Calculated properties

r2SCAN meta-GGA run on O12Ti3Y4 (No. 2) finished: electron occupation of the 4d subshell per yttrium atom = 1.2, Y 4d-band center vs. VBM (occupied states) = -2.68 eV, electron occupation of the 3d subshell per titanium atom = 2.0, Ti 3d-band center vs. VBM (occupied states) = -3.11 eV, electron occupation of the 2p subshell per oxygen atom = 4.9, O 2p-band center vs. VBM (occupied states) = -2.21 eV
r²SCAN+U run on Ba2HfNpO6 (No. 12) finished: electron occupation of the 5p subshell per barium atom = 5.9, Ba 5p-band center vs. VBM (occupied states) = -12.23 eV, electron occupation of the 6d subshell per neptunium atom = 1.5, Np 6d-band center vs. VBM (occupied states) = -3.85 eV, electron occupation of the 5f subshell per neptunium atom = 3.8, Np 5f-band center vs. VBM (occupied states) = -0.90 eV
r2SCAN meta-GGA run on PtRh2Ru (No. 123) finished: electron occupation of the 4d subshell per ruthenium atom = 7.1, occupied Ru 4d band centre relative to EF = -3.29 eV, electron occupation of the 4d subshell per rhodium atom = 8.1, occupied Rh 4d band centre relative to EF = -3.07 eV, electron occupation of the 5d subshell per platinum atom = 8.9, occupied Pt 5d band centre relative to EF = -3.65 eV
r2SCAN meta-GGA run on AgAuF7 (No. 62) finished: electron occupation of the 4d subshell per silver atom = 9.3, Ag 4d-band center vs. VBM (occupied states) = -2.02 eV, electron occupation of the 5d subshell per gold atom = 7.9, Au 5d-band center vs. VBM (occupied states) = -5.59 eV, electron occupation of the 2p subshell per fluorine atom = 5.5, F 2p-band center vs. VBM (occupied states) = -2.82 eV
r2SCAN meta-GGA run on CeLaPd6 (No. 123) finished: electron occupation of the 5d subshell per lanthanum atom = 2.2, occupied La 5d band centre relative to EF = -3.09 eV, electron occupation of the 4f subshell per lanthanum atom = 0.2, occupied La 4f band centre relative to EF = -2.68 eV, electron occupation of the 5d subshell per cerium atom = 2.4, occupied Ce 5d band centre relative to EF = -3.27 eV
r2SCAN meta-GGA run on AgCsO8Se2 (No. 12) finished: electron occupation of the 5p subshell per cesium atom = 6.0, Cs 5p-band center vs. VBM (occupied states) = -4.85 eV, electron occupation of the 4d subshell per silver atom = 9.1, Ag 4d-band center vs. VBM (occupied states) = -3.57 eV, electron occupation of the 4p subshell per selenium atom = 1.4, Se 4p-band center vs. VBM (occupied states) = -5.09 eV
r2SCAN meta-GGA run on Ba4Ga4Al (P42/n) finished: electron occupation of the 5p subshell per barium atom = 6.0, occupied Ba 5p band centre relative to EF = -14.31 eV, electron occupation of the 4s subshell per gallium atom = 1.3, occupied Ga 4s band centre relative to EF = -5.62 eV, electron occupation of the 4p subshell per gallium atom = 2.6, occupied Ga 4p band centre relative to EF = -2.01 eV
r²SCAN+rVV10 run on BiLa3Ru (No. 62) finished: electron occupation of the 6s subshell per bismuth atom = 1.6, occupied Bi 6s band centre relative to EF = -10.86 eV, electron occupation of the 6p subshell per bismuth atom = 3.7, occupied Bi 6p band centre relative to EF = -2.42 eV